DFT results

α-cristobalite SiO2(101) surface with 4.9 single silanol groups per nm², band of the Si-O stretch of OH bonded to Si (mixed with the motion of the slab's own bonds; 2 modes per cell) at the reacting site before the step O-HfBr3* + NH3 → O-HfBr2(NH2)* + HBr (earlier: HfBr4 binds at O-H and loses Br as HBr), 1.6 nm² cell by rev-vdW-DF2 => d_avg of the bonds involved in the stretching mode 1.629 Å